DFT results

Crystal & Symmetry & System & Method & Remark & Result \\
\hline
Fe$_{5}$In intermetallic & Cmmm & - & MACE-MPA-0 (machine-learned potential) & - & wavenumber of the lowest-lying optical phonon at the Brillouin zone centre (negative if imaginary) 93.79 cm⁻¹ \\
PbMgYTaO6 & F-43m & - & SevenNet-l3i5 (machine-learned potential) & - & wavenumber of the lowest-lying optical phonon at the Brillouin zone centre (negative if imaginary) -274.9 cm⁻¹ \\
titanium tungsten germanide (Ti$_{2}$WGe$_{2}$) & P4/mbm & - & rev-vdW-DF2 & - & wavenumber of the lowest-lying optical phonon at the Brillouin zone centre (negative if imaginary) 81.69 cm⁻¹ \\
C$_{10}$H$_{6}$O$_{6}$ & C2/c & under 1 GPa pressure & r2SCAN+D3(BJ) & - & wavenumber of the lowest-lying optical phonon at the Brillouin zone centre (negative if imaginary) 61.35 cm⁻¹ \\
Ag$_{4}$Sn intermetallic & R$\bar{3}$m & - & PET-OMat-S (machine-learned potential) & - & wavenumber of the lowest-lying optical phonon at the Brillouin zone centre (negative if imaginary) 27.59 cm⁻¹ \\
TaMoIrRh intermetallic & Pmmm & - & PBEsol & - & wavenumber of the lowest-lying optical phonon at the Brillouin zone centre (negative if imaginary) 117.9 cm⁻¹ \\
MoW$_{6}$Al intermetallic & R$\bar{3}$m & - & PET-OMat-S (machine-learned potential) & - & wavenumber of the lowest-lying optical phonon at the Brillouin zone centre (negative if imaginary) 104.6 cm⁻¹ \\
scandium indium aluminum arsenide (ScIn$_{2}$Al$_{2}$As$_{5}$) & R3m & - & PET-OMAD-S (machine-learned potential) & - & wavenumber of the lowest-lying optical phonon at the Brillouin zone centre (negative if imaginary) 11.61 cm⁻¹ \\
niobium cobalt nickel silicide (NbCo$_{2}$NiSi$_{5}$) & P3m1 & - & MACE-MPA-0 (machine-learned potential) & - & wavenumber of the lowest-lying optical phonon at the Brillouin zone centre (negative if imaginary) 77.11 cm⁻¹ \\
Ti3RuRh2 & P4/mmm & - & PET-OMat-S (machine-learned potential) & - & wavenumber of the lowest-lying optical phonon at the Brillouin zone centre (negative if imaginary) 91.40 cm⁻¹ \\
yttrium osmium boride (YOs$_{3}$B$_{2}$) & P6/mmm & - & MACE-MPA-0 (machine-learned potential) & - & wavenumber of the lowest-lying optical phonon at the Brillouin zone centre (negative if imaginary) -98.53 cm⁻¹ \\
calcium scandium oxide (Ca$_{2}$Sc$_{3}$O$_{6}$) & C2/m & - & MACE-MPA-0 (machine-learned potential) & - & wavenumber of the lowest-lying optical phonon at the Brillouin zone centre (negative if imaginary) 93.84 cm⁻¹ \\
Nb$_{3}$MnSi$_{2}$Sn$_{2}$ & P$\bar{6}$m2 & - & PBEsol & - & wavenumber of the lowest-lying optical phonon at the Brillouin zone centre (negative if imaginary) 57.25 cm⁻¹ \\
cadmium actinium oxide (CdAc$_{2}$O$_{4}$) & I4/mmm & - & N12 & - & wavenumber of the lowest-lying optical phonon at the Brillouin zone centre (negative if imaginary) -128.7 cm⁻¹; average high-frequency dielectric constant 4.684; mean long-wavelength refractive index 2.164; birefringence (n$_{e}$ − n$_{o}$) 0.107 \\
sodium nickel aluminum selenide (NaNi$_{2}$AlSe$_{4}$) & I$\bar{4}$2m & - & PET-OMat-S (machine-learned potential) & - & wavenumber of the lowest-lying optical phonon at the Brillouin zone centre (negative if imaginary) 69.79 cm⁻¹ \\
lithium aluminum boride (LiAl$_{2}$B$_{6}$) & P6/mmm & - & HSE06 & - & wavenumber of the lowest-lying optical phonon at the Brillouin zone centre (negative if imaginary) 267.3 cm⁻¹ \\
MgLu$_{3}$Rh$_{3}$Zn$_{2}$ intermetallic & Amm2 & - & PET-MAD-S 1.6 (machine-learned potential) & - & wavenumber of the lowest-lying optical phonon at the Brillouin zone centre (negative if imaginary) 72.59 cm⁻¹ \\
C4H21NO6 & P21/m & - & CHGNet 0.3.0+D3(BJ) (machine-learned potential) & - & wavenumber of the lowest-lying optical phonon at the Brillouin zone centre (negative if imaginary) 36.98 cm⁻¹ \\
lead magnesium sulfide (Pb$_{4}$MgS$_{5}$) & I4 & - & PET-OMAD-S (machine-learned potential) & - & wavenumber of the lowest-lying optical phonon at the Brillouin zone centre (negative if imaginary) 41.10 cm⁻¹ \\
magnesium cadmium zinc oxide (MgCd$_{2}$Zn$_{2}$O$_{5}$) & P1 & - & PBEsol & doubtful: it relaxed to a cell whose proportions differ from the given one's by over 8% & wavenumber of the lowest-lying optical phonon at the Brillouin zone centre (negative if imaginary) 54.44 cm⁻¹ \\
Pb$_{4}$SnS$_{3}$Se$_{2}$ & I4/mmm & - & MACE-MPA-0 (machine-learned potential) & - & wavenumber of the lowest-lying optical phonon at the Brillouin zone centre (negative if imaginary) -101.5 cm⁻¹ \\
mercury indium bismuth telluride (HgIn$_{4}$Bi$_{4}$Te) & R3m & - & MACE-MPA-0 (machine-learned potential) & - & wavenumber of the lowest-lying optical phonon at the Brillouin zone centre (negative if imaginary) 17.71 cm⁻¹ \\
calcium nickel silicide (CaNiSi$_{2}$) & R$\bar{3}$m & - & HISS & - & wavenumber of the lowest-lying optical phonon at the Brillouin zone centre (negative if imaginary) 131.9 cm⁻¹ \\
BeCd$_{6}$Se$_{5}$Te$_{2}$ & R3m & - & PET-MAD-S 1.6 (machine-learned potential) & - & wavenumber of the lowest-lying optical phonon at the Brillouin zone centre (negative if imaginary) 19.33 cm⁻¹ \\